Calculated properties

Q: What does r²SCAN give for the (001) surface of BaNi2Ge2 in I4/mmm (ending in half a plane of Ba over Ge)?
A: The surface energy is 0.81 J/m2.

Q: What does r²SCAN give for the ScAg2 (110) surface in No. 139 (outermost layer ScAg2, subsurface ScAg2)?
A: The surface energy is 1.22 J/m2.

Task: estimate the r²SCAN result for the (131) surface of Y5ZrN6 in C2/m (ending in N over Y5ZrN4).
Answer: surface energy 1.21 J/m2

Task: estimate the r²SCAN result for the Ga2SiSe (110) surface in No. 122 (outermost layer Ga, subsurface SiSe).
Answer: surface energy 0.72 J/m2

Q: What does r2SCAN+rVV10 give for the Sn4Te5 (10-10) surface in No. 164 (outermost layer Te (out of SnTe2), subsurface SnTe (out of SnTe2) and Sn2Te)?
A: The surface energy is 0.48 J/m2.

Q: What does r²SCAN give for the Hf2Pd2InBi (110) surface in No. 122 (outermost layer Hf2Pd2InBi, subsurface Hf2Pd2InBi)?
A: The surface energy is 1.65 J/m2.

Task: estimate the r²SCAN result for the Na2RuO3 (111) surface in No. 15 (outermost layer O, subsurface O and Na3Ru).
Answer: surface energy 1.15 J/m2

Q: What does r2SCAN+rVV10 give for the CuZn(OH)3Cl (010) surface in No. 11 (outermost layer a half layer of H, subsurface a half layer of O, a half layer of Cu, a half layer of O, a half layer of H and ZnOHCl)?
A: The surface energy is 0.62 J/m2.

Q: What does r2SCAN+U give for the (0001) surface of FeCrO3 in R-3 (ending in Fe over 3 O)?
A: The surface energy is 1.22 J/m2.

Task: estimate the r2SCAN+rVV10 result for the Sn2H3CPO3Cl2 (01-1) surface in No. 2 (outermost layer SnH, subsurface Cl).
Answer: surface energy 0.19 J/m2

Task: estimate the r²SCAN result for the Cs3NpO4(OH)2·3H2O (11-1) surface in No. 15 (outermost layer 2 H, subsurface O (out of CsO2), H, 2 Cs, CsO (out of CsO2), O, OH, O3H, H, H and H).
Answer: surface energy 0.24 J/m2

Q: What does r2SCAN+rVV10 give for the (H3O)CdCl3 (101) surface in No. 62 (outermost layer Cl, subsurface 2 Cl)?
A: The surface energy is 0.26 J/m2.

Q: What does r2SCAN+U give for the (01-12) surface of CoPtO2 in R-3m (ending in O over CoPt)?
A: The surface energy is 1.63 J/m2.

Task: estimate the r2SCAN+rVV10 result for the (021) surface of SmBr3 in Cmcm (ending in Br over Sm).
Answer: surface energy 0.22 J/m2

Task: estimate the r2SCAN+rVV10 result for the CsTmCdTe3 (021) surface in No. 63 (outermost layer a half layer of Tm, subsurface Te).
Answer: surface energy 0.53 J/m2

Q: What does r²SCAN give for the YPd2Ge (101) surface in No. 62 (outermost layer Y, subsurface Y and Pd2Ge)?
A: The surface energy is 1.32 J/m2.

Task: estimate the r²SCAN result for the Fe3Al2Si3 (001) surface in No. 2 (outermost layer Si, subsurface Fe).
Answer: surface energy 2.65 J/m2

Q: What does r²SCAN give for the gallium-I (001) surface (outermost layer Ga, subsurface Ga)?
A: The surface energy is 0.76 J/m2.
Experimentally, Ga (Cmce) has a mean surface energy of 0.77 J/m² (293 K).

Q: What does r²SCAN give for the Ti6CN2 (001) surface in No. 136 (outermost layer Ti2N, subsurface Ti2C)?
A: The surface energy is 2.89 J/m2.

Q: What does r²SCAN give for the K2NiF4-type dicalcium silicate (110) surface in No. 139 (outermost layer a half layer of O, subsurface Ca2SiO2)?
A: The surface energy is 1.20 J/m2.

Q: What does r2SCAN+rVV10 give for the Y6Se5 (001) surface in No. 12 (outermost layer a half layer of Se, subsurface 3 Y)?
A: The surface energy is 1.17 J/m2.

Task: estimate the r²SCAN result for the YSc3O (10-1) surface in No. 14 (outermost layer Sc, subsurface YSc2O).
Answer: surface energy 1.18 J/m2

Q: What does r2SCAN+rVV10 give for the alpha-hafnium nitride bromide (001) surface (outermost layer Br, subsurface Hf)?
A: The surface energy is 0.12 J/m2.

Task: estimate the r²SCAN result for the hcp gadolinium (0001) surface (outermost layer Gd, subsurface Gd).
Answer: surface energy 0.91 J/m2